Computed values

According to MACE-MPA-0 (machine-learned potential), K2BaIrO5 [Immm] has a volume of 16.8 Å³ per atom.
At the HSE06 level, S2ScSr [R-3m, No. 166] shows a volume of 21.5 Å³ per atom.